First-principles data

monoclinic In₆Li₄Se₁₁ [C2], (2 0 -1) slab | r2SCAN+rVV10 | E_surf 0.5 J m-2
PrCuAl3 [I4mm], (110) surface | r²SCAN | E_surf 1.5 J m-2
Sr7Nb2O12 [P2/c], (10-1) surface | r²SCAN | E_surf 1.0 J m-2
trigonal ordered Ge₀.₇₅Si₀.₂₅ [P3m1], (11-21) slab | r²SCAN (remark: may be polar) | E_surf 1.3 J m-2
hexagonal KSSeTa [P6₃mc], (10-11) slab | r2SCAN+rVV10 (remark: may be polar) | E_surf 1.0 J m-2
rhombohedral AsLa₃Se₃ [R3c], (21-31) slab | r2SCAN+rVV10 (remark: may be polar) | E_surf 1.0 J m-2
orthorhombic AlMnW₈ [Cmmm], (1 0 0) slab | r²SCAN | E_surf 2.5 J m-2
CaO [P63/mmc], (10-11) surface | r²SCAN | E_surf 1.4 J m-2 [measured: CaO (Fm-3m): mean surface energy = 1.31 J/m² (296 K, total surface energy, heat of solution)]